Within DFT-r2SCAN, LaInGe (Cmcm, #63) is found to have a real permittivity ε′ at 633 nm of 0.22 and an imaginary relative permittivity (2nk) at 633 nm of 25.

Within DFT-r2SCAN, HfCuAl5 (P4/mmm, #123) is found to have a real permittivity ε′ at 633 nm of -3.1 and an imaginary relative permittivity (2nk) at 633 nm of 22.

Within DFT-r2SCAN, Hf2IrPd (Cmcm, #63) is found to have a real permittivity ε′ at 633 nm of 0.77 and an imaginary relative permittivity (2nk) at 633 nm of 19.

Within r2SCAN+rVV10, Ba4Se3Br (I4/mmm) is found to have a real permittivity ε′ at 633 nm of 2.5 and an imaginary relative permittivity (2nk) at 633 nm of 0.13.

Within r2SCAN+rVV10, La4BiNS2 (Cmcm, #63) is found to have a real permittivity ε′ at 633 nm of 6.5 and an imaginary relative permittivity (2nk) at 633 nm of 5.2.

Within DFT-r2SCAN, ErV2Ga4 (I4/mmm, #139) is found to have a real permittivity ε′ at 633 nm of 14 and an imaginary relative permittivity (2nk) at 633 nm of 24.

Hf5Al2C3 (R-3m, #166) was studied in DFT-r2SCAN, where its real permittivity ε′ at 633 nm equals 0.62 and its imaginary relative permittivity (2nk) at 633 nm equals 18.

Ca2Pd4AlSn3 (P-4m2, #115) was studied in DFT-r2SCAN, where its real permittivity ε′ at 633 nm equals -8.5 and its imaginary relative permittivity (2nk) at 633 nm equals 11.

Ir2Ga (Cmc21, #36) was studied in DFT-r2SCAN, where its real permittivity ε′ at 633 nm equals 1.2 and its imaginary relative permittivity (2nk) at 633 nm equals 34.

Within DFT-r2SCAN, Y2Co2B2C (C2/m, #12) is found to have a real permittivity ε′ at 633 nm of 2.5 and an imaginary relative permittivity (2nk) at 633 nm of 17.

Within DFT-r2SCAN, LaFe4B (P6/mmm, #191) is found to have a real permittivity ε′ at 633 nm of 3.4 and an imaginary relative permittivity (2nk) at 633 nm of 24.

Within DFT-r2SCAN, BaRh2In (P63/mmc, #194) is found to have a real permittivity ε′ at 633 nm of 4.2 and an imaginary relative permittivity (2nk) at 633 nm of 12.